DFT results

1. clean monoclinic HfO2(-111) slab, S atom (in F3S; bonded to 3 F, and to O of the surface) of reacted SF4 (split into F3S (on Hf and O) and F (on Hf)), 0.76 nm⁻² coverage: r2SCAN ΔSCF on r2SCAN+rVV10 geometries (remark: not checked against measurements; other products may be lower) S 2p3/2 binding-energy shift excluding final-state relaxation, relative to S coordinated to 4 F in gaseous SF4 -0.57 eV